## potassium magnesium hydride (K$_2$MgH$_4$) (I4/mmm), (001) surface plane, thickness t = 13.4 Å
r2SCAN+rVV10 results
computed bandgap energy: 3.38 eV

## rhodium silicide (Rh$_3$Si) (I4/mcm)
LDA results
computed bandgap energy: 0.00 eV

## strontium scandium arsenide (SrScAs) (P4/nmm), (100) surface plane, thickness t = 6.4 Å
r2SCAN results
computed bandgap energy: 0.00 eV

## Hf-Pd compound HfPd$_3$ (R$\bar{3}$m), (0001) surface plane, thickness t = 11.5 Å
HSE06 results
computed bandgap energy: 0.00 eV

## titanium tin selenide (TiSnSe$_4$) (P2/c), freestanding sheet, number of layers: 1
HSE06+D3 results
computed bandgap energy: 1.02 eV

## Sr-Zn-Ga compound Sr$_2$Zn$_6$Ga$_3$, film with its surfaces parallel to the (10$\bar{1}$0) planes, slab thickness of about 13 Å, indexed in the ordered cell, Ga atoms nearest the surface replaced with Tl
HSE06 results
computed bandgap energy: 0.00 eV

## Hf-Pd-Ag compound Hf$_2$PdAg$_3$ (P4mm)
r2SCAN results
computed bandgap energy: 0.00 eV

## ruthenium nickel silicide (RuNiSi), film with its surfaces parallel to the (001) planes, roughly 10 angstroms thick, using the ordered phase's crystallographic axes
HISS results
computed bandgap energy: 0.00 eV

## Au-Ag-Ga compound Au$_2$Ag$_2$Ga (C2/c)
HSEsol results
computed bandgap energy: 0.00 eV

## In5Al (Cmmm)
HSE06 results
computed bandgap energy: 0.00 eV

## Sb$_4$In$_2$Se$_3$S$_5$Cl$_2$ (P1)
DSH results
computed bandgap energy: 1.59 eV

## DyAl3, (111) film, about 7 Å thick, with La for the outermost Dy
HSE06 results
computed bandgap energy: 0.00 eV

## Pt-Pb compound PtPb$_2$ (I4/mcm), (100) surface plane, thickness t = 10.5 Å
PBEsol results
computed bandgap energy: 0.00 eV

## V-Ru compound VRu$_3$, film with its surfaces parallel to the (111) planes, ~9 Å thick, outermost Ru replaced by Ir
HSE06 results
computed bandgap energy: 0.00 eV

## InAl$_3$N$_2$P$_2$(11$\bar{2}$0) (P3m1), thickness t = 5.3 Å
HSE06 results
computed bandgap energy: 1.71 eV

## Pb$_2$HgO$_2$Cl$_2$ (C2/m)
HSE06 results
computed bandgap energy: 3.51 eV

## Y-Sc-Ir compound YSc$_2$Ir$_3$ (P4/mmm), (110) surface plane, thickness t = 6.8 Å
PBEsol results
computed bandgap energy: 0.00 eV

## Ti-Nb-Mo-Al compound TiNb$_2$Mo$_4$Al (R$\bar{3}$m)
r2SCAN+SOC results
computed bandgap energy: 0.00 eV

## CoCuSn4 (R-3m), (11-20) surface, 6.6 Å film
r2SCAN+rVV10 results
computed bandgap energy: 0.00 eV

## YMoO4 (I41/amd)
r2SCAN+rVV10 results
computed bandgap energy: 0.00 eV

## antifluorite Rb$_2$O(110) (Fm$\bar{3}$m), thickness t = 14.2 Å
HSE06 results
computed bandgap energy: 1.75 eV

## Gd-Cu-Ga compound GdCuGa$_3$ (I4mm), (100) surface plane, thickness t = 4.1 Å
HSE12 results
computed bandgap energy: 0.00 eV

## copper silicide (Cu$_2$Si) (P$\bar{6}$2m), (10$\bar{1}$0) surface plane, thickness t = 4.0 Å
HISS results
computed bandgap energy: 0.00 eV

## Nb-Rh compound NbRh, film with its surfaces parallel to the (101) planes, ~11 Å thick, outermost Nb replaced by Ta
HSE06 results
computed bandgap energy: 0.00 eV